First-principles data

When a Ga atom (bonded to 4 O; 3.53 Å from the defect) at an O vacancy holding two H (charge 0; as two H on metals; the missing O was bonded to 2 In and 1 Ga; nearest metals In at 2.0 Å, Ga at 2.0 Å, In at 2.9 Å, Ga at 3.6 Å and Ga at 3.9 Å) in amorphous InGaZnO<sub>4</sub> (a-InGaZnO<sub>4</sub>) is calculated with r²SCAN (remark: not checked against measurements; a learned potential made the glass; includes a lasting rearrangement of the glass; with the core hole its sign may differ), the initial-state contribution to the Ga 1s binding energy shift from the average over Ga atoms in the defect-free film is 0.06 eV and the initial-state gallium 1s core-electron binding energy minus that of the same atom without the defect is 0.51 eV.